Calculated properties

According to r2SCAN+U, kieserite-type NiSeO4·H2O has a density of 3.91 g/cc and a signed distance to the hull of all other phases (positive above) of -34 meV per atom. Measurements on NiSeO4·H2O (C2/c) find a density of 3.932 g/cm³ (298 K, X-ray density, X-ray powder diffraction).
According to DFT (r2SCAN), Al1 Ca2 Cr1 O5 (Ima2, No. 46) has a density of 3.76 g/cc, a signed distance to the hull of all other phases (positive above) of 0 meV per atom and a cohesive energy of 5.90 eV/atom.
According to r2SCAN+rVV10, ordered GeTe0.25Se0.75 (Pmn2_1, No. 31) has a density of 5.61 g/cc, a signed distance to the hull of all other phases (positive above) of 70 meV per atom and a cohesive energy of 3.47 eV/atom.
At the DFT (r2SCAN) level, Nb1 Te3 (Cmcm, No. 63) shows a density of 7.09 g/cc, a signed distance to the hull of all other phases (positive above) of 34 meV per atom, a cohesive energy of 3.72 eV/atom and a density of states at the Fermi level of 0.42 per eV per atom.